Calculated properties

Crystal, Space group, Case, Method, Result
Rh3Sn, Pm-3m, -, PBEsol+DMFT, largest long-lived d-shell local moment in the paramagnetic state 0.096 μ_B; maximum short-time (τ = 0) d-shell moment 1.231 μ_B; quasiparticle mass renormalization 1.183
Pt3Ti, "I4/mmm, #139", -, PBEsol+DMFT, largest long-lived d-shell local moment in the paramagnetic state 0.075 μ_B; maximum short-time (τ = 0) d-shell moment 1.549 μ_B; quasiparticle mass renormalization 1.034
CsCl-type RuTi, -, +4.5% shear strain between [001] and [110], PBEsol+DMFT, largest long-lived d-shell local moment in the paramagnetic state 0.064 μ_B; maximum short-time (τ = 0) d-shell moment 1.556 μ_B; quasiparticle mass renormalization 1.118
Pd2P, "Fm-3m, #225", -, PBEsol+DMFT, largest long-lived d-shell local moment in the paramagnetic state 0.008 μ_B; maximum short-time (τ = 0) d-shell moment 0.801 μ_B; quasiparticle mass renormalization 1.041
Co2LaGe2, "I4/mmm, #139", -, PBEsol+DMFT, largest long-lived d-shell local moment in the paramagnetic state 0.266 μ_B; maximum short-time (τ = 0) d-shell moment 1.434 μ_B; quasiparticle mass renormalization 1.393
MoHf3CN3, "Pm-3m, #221", -, PBEsol+DMFT, largest long-lived d-shell local moment in the paramagnetic state 0.702 μ_B; maximum short-time (τ = 0) d-shell moment 1.779 μ_B; quasiparticle mass renormalization 1.559
Ni2La2SiP, "P-6m2, #187", -, PBEsol+DMFT, largest long-lived d-shell local moment in the paramagnetic state 0.064 μ_B; maximum short-time (τ = 0) d-shell moment 1.011 μ_B; quasiparticle mass renormalization 1.172
Al2FeSi, "P6_3/mmc, #194", -, PBEsol+DMFT, largest long-lived d-shell local moment in the paramagnetic state 0.114 μ_B; maximum short-time (τ = 0) d-shell moment 1.597 μ_B; quasiparticle mass renormalization 1.157
Fe3Co4Ge2, P-3m1, -, PBEsol+DMFT, largest long-lived d-shell local moment in the paramagnetic state 2.504 μ_B; maximum short-time (τ = 0) d-shell moment 2.710 μ_B
Fe2LaGe, "R-3m, #166", -, PBEsol+DMFT, largest long-lived d-shell local moment in the paramagnetic state 1.352 μ_B; maximum short-time (τ = 0) d-shell moment 2.120 μ_B; quasiparticle mass renormalization 3.376
InZn5V2, "C222, #21", -, PBEsol+DMFT, largest long-lived d-shell local moment in the paramagnetic state 3.133 μ_B; maximum short-time (τ = 0) d-shell moment 3.444 μ_B
AlPtV, "F-43m, #216", -, PBEsol+DMFT, largest long-lived d-shell local moment in the paramagnetic state 0.057 μ_B; maximum short-time (τ = 0) d-shell moment 1.951 μ_B